DFT results

HISS predicts that intermetallic Fe5CoRh2 (No. 139) (-2.25% biaxial strain parallel to (001), zero out-of-plane strain) has a density of states within about 0.2 eV of the Fermi energy of 0.141 states/eV per atom, an electron spin polarization in an energy window around E_F of 11.73 % and a maximum local spin moment of 3.383 Bohr magnetons. WC gives intermetallic PdPt4Ni3 (No. 139) a density of states within about 0.2 eV of the Fermi energy of 1.486 states/eV per atom, an electron spin polarization in an energy window around E_F of -32.83 % and a maximum local spin moment of 0.767 Bohr magnetons. DFT-LDA predicts that CTe2 (No. 64) (6 GPa) has a density of states within about 0.2 eV of the Fermi energy of 0.254 states/eV per atom. GGA-PBEsol gives Heusler Ru2MnSb a density of states within about 0.2 eV of the Fermi energy of 0.663 states/eV per atom, a ⟨v_F⟩ of 2.779 10⁵ m/s, an electron spin polarization in an energy window around E_F of 95.41 %, a shear modulus (VRH average) of 102.4 GPa, an isotropic Young's modulus in the Voigt–Reuss–Hill (VRH) scheme of 267.1 GPa and an elastic constant C11 of 327.2 GPa. DFT-LDA predicts that intermetallic MoRu5 (No. 65) has a density of states within about 0.2 eV of the Fermi energy of 1.084 states/eV per atom. PBEsol+SOC gives Hf2CAs (No. 194) (+2% biaxial strain parallel to (0001)) a density of states within about 0.2 eV of the Fermi energy of 0.492 states/eV per atom, an E_strained − E_unstrained of 9.579 meV atom⁻¹ and an average of the two in-plane principal stresses (tension taken as positive) of 5.126 GPa. r²SCAN gives intermetallic Cr5W4 (No. 164) a density of states within about 0.2 eV of the Fermi energy of 0.578 states/eV per atom. WC gives intermetallic Ru3PtNiAl5 (No. 99) (under +1.5% shear between [001] and [100]) a density of states within about 0.2 eV of the Fermi energy of 0.432 states/eV per atom. DFT-LDA predicts that intermetallic Mn4FeIr3 (No. 139) has a density of states within about 0.2 eV of the Fermi energy of 0.876 states/eV per atom, an electron spin polarization in an energy window around E_F of 54.20 %, a maximum local spin moment of 2.813 Bohr magnetons, a magnetocrystalline anisotropy energy (MAE, easy axis positive) of 0.299 meV atom⁻¹, a magnetocrystalline anisotropy energy density (positive for an easy axis) of 3.848 MJ/m³ and an orbital magnetic moment of the most magnetic element of 0.094 Bohr magnetons. r²SCAN predicts that A15 Mo3Al (Pm-3n) (-2% uniaxial strain along [111]) has a density of states within about 0.2 eV of the Fermi energy of 0.435 states/eV per atom, an E_strained − E_unstrained of 5.783 meV atom⁻¹ and a uniaxial normal stress (compression negative) of -5.955 GPa. r²SCAN+SOC gives intermetallic PdAgZnTl (No. 216) a density of states within about 0.2 eV of the Fermi energy of 0.342 states/eV per atom and a ⟨v_F⟩ of 9.806 10⁵ m/s. r²SCAN predicts that intermetallic RuPt2AgCu4 (No. 166) has a density of states within about 0.2 eV of the Fermi energy of 0.502 states/eV per atom, an electron spin polarization in an energy window around E_F of -57.82 % and a maximum local spin moment of 1.769 Bohr magnetons.